Simulation summary

| compound | space group | case | theory | result |
|---|---|---|---|---|
| Y₃MoC₃ | Cmcm, orthorhombic | neutral antisite Mo on the Y sublattice (Mo_Y) (site 1 of 2), 28-atom supercell, referenced to the pure elements | DFT-PBEsol | formation energy 1.13 eV |
| Hf₂Zr₂Al₃ | P6/mmm, hexagonal | - | optB86b-vdW | density of states within about 0.4 eV of the Fermi level 0.588 states/eV per atom |
| YFe2GeP | I4mm | - | SevenNet-0 (machine-learned potential) | lowest optical phonon at the zone centre (negative if imaginary) 113.0 cm⁻¹ |
| Hf₃Ir₂RhAl₃ | P6̄2m, hexagonal | (101̄0) facet, 18.6 Å thick film | HISS | calculated band gap 0.00 eV |
| BeCdSnPbAs₄ | C2, monoclinic | - | DFT-r2SCAN | mean distance from Pb to its 4 nearest neighbours 2.705 Å |
| ZrNi6Al | P4/mmm | - | DFT-r2SCAN | lattice constant a 3.665 Å; lattice constant c 7.067 Å |
| Ti3AuAl2 | P4/mmm | (110) surface, 4.0 Å film | vdW-DF3-opt1 | work function 4.22 eV |
| Sn₂S₃Se | P3m1, trigonal | Br dopant on a S site (Br_S) (site 1 of 3), substitution level 1/12 | DFT (LDA) | calculated widest gap near the Fermi level 0.416 eV; calculated gap between filled and empty levels 0.000 eV |